| Crystal | Space group | Functional | Result | experiment |
|---|---|---|---|---|
| Ba12Pt2Bi5 | C2/m | r²SCAN+rVV10 | magnetisation 0.012 T; spin polarisation at Fermi level -18 % | - |
| C10H30N4NiO6 | No. 2 | r²SCAN+rVV10 | magnetisation 0.059 T | - |
| ScMg3Ag | No. 62 | r2SCAN | magnetisation 0.051 T; spin polarisation at Fermi level 9 % | - |
| ordered Mg0.5Cd0.5Cr2Se4 | No. 216 | r2SCAN | magnetisation 0.45 T | - |
| Ti5MoMn6 | No. 71 | r2SCAN | magnetisation 0.22 T; spin polarisation at Fermi level -74 % | - |
| PuMg2CrH8 | P-3m1 | r2SCAN | magnetisation 0.43 T; spin polarisation at Fermi level 100 % | - |
| RbTl3Cr2Cl9 | No. 164 | r²SCAN+U+rVV10 | magnetisation 0.19 T | - |
| CrPuO4(OH)2 | No. 2 | r2SCAN | magnetisation 0.45 T | - |
| V2MoPt | No. 123 | r2SCAN | magnetisation 0.36 T; spin polarisation at Fermi level 61 % | - |
| Co3Sn2 | No. 62 | r2SCAN | magnetisation 0.64 T; spin polarisation at Fermi level -52 % | - |
| SrCuZn2F8 | No. 65 | r2SCAN | magnetisation 0.073 T | - |
| BaCuZn2F8 | No. 2 | r²SCAN+U | magnetisation 0.067 T | - |
| Rb3Bi2ZrTe6 | No. 12 | r²SCAN+rVV10 | magnetisation 0.026 T | - |
| RbCuIrBr6 | C2 | r²SCAN+rVV10 | magnetisation 0.041 T | - |
| LiMnTeO6 | P312 | r2SCAN | magnetisation 0.24 T; spin polarisation at Fermi level 100 % | - |
| Sb17S27 | No. 1 | r²SCAN+rVV10 | magnetisation 0.010 T; spin polarisation at Fermi level 10 % | - |
| Ce2Sb | No. 139 | r²SCAN+rVV10 | magnetisation 0.018 T; spin polarisation at Fermi level -3 % | - |
| CuMnI4 | No. 82 | r²SCAN+U+rVV10 | magnetisation 0.22 T; spin polarisation at Fermi level 100 % | - |
| ZnPaMo2O8 | No. 82 | r²SCAN+U | magnetisation 0.26 T | - |
| TiTa14Cr | No. 65 | r2SCAN | magnetisation 0.004 T; spin polarisation at Fermi level -5 % | - |
| Cs4(O2)F3 | C2/c | r²SCAN+rVV10 | magnetisation 0.052 T | - |
| Ca3Ni8Zn | R3m | r2SCAN | magnetisation 0.13 T; spin polarisation at Fermi level -56 % | - |
| La2Ni3RuAs4 | No. 115 | r2SCAN | magnetisation 0.045 T; spin polarisation at Fermi level 26 % | - |
| C8H14CuN4O8 | No. 14 | r²SCAN+rVV10 | magnetisation 0.037 T | - |
| InCrSnF6 | No. 156 | r²SCAN+U+rVV10 | magnetisation 0.25 T | - |
| Na2CaPaF8 | No. 119 | r2SCAN | magnetisation 0.071 T | - |
| Fe3Co | No. 67 | r2SCAN | magnetisation 2.50 T; spin polarisation at Fermi level -57 % | Fe3Co (phase not stated): saturation magnetisation 2.504 T (298 K) |
| Eu3GaP3 | No. 64 | r²SCAN+rVV10 | magnetisation 1.44 T; spin polarisation at Fermi level 88 % | - |
| La2Ru3Ga5 | No. 72 | r2SCAN | magnetisation 0.032 T; spin polarisation at Fermi level -14 % | - |
| FeNi2Ir | Pmmn | r2SCAN | magnetisation 1.31 T; spin polarisation at Fermi level 15 % | - |
| NaCoMnCl6 | No. 15 | r²SCAN+U | magnetisation 0.22 T | - |
| Ta2Fe21B6 | No. 225 | r2SCAN | magnetisation 1.79 T; spin polarisation at Fermi level -40 % | - |